Formula; System; Theory; Remark; Result
the sixth transition state in the aqueous cleavage of the Si-N bond of Si(NH2)2F-NHSiH3 (a cluster model of silicon nitride) by H2SO4; "3 further explicit waters, etchant at 1 mol/L, its parts already together, associative path; at this point: 3 H transfers"; B3LYP-D4/C-PCM; -; "Si–N(leaving group) distance 1.831 Å; magnitude of the imaginary frequency ν‡ 672 cm-1"
splitting of the SiH₂-Si bond by HF at a (100)-type edge atom of a water-solvated ten-atom silicon cage with dangling bonds saturated by hydrogen; direct mechanism with no adduct intermediate, 3 additional explicit waters, etchant concentration 1 mol/L; ωB97M-V/SMD//B3LYP-D4; this method missed its lab check; "in vacuo electronic energy contribution to the free energy of activation at 25 °C 88.9 kJ mol⁻¹; continuum solvation term of the activation Gibbs energy ΔG‡ at 25 °C -23.4 kJ mol⁻¹; ZPE contribution to ΔG‡ at 25 °C -6.2 kJ mol⁻¹; thermal enthalpy contribution to ΔG‡ at 25 °C 3.3 kJ mol⁻¹; −TΔS contribution to ΔG‡ at 25 °C 45.8 kJ mol⁻¹"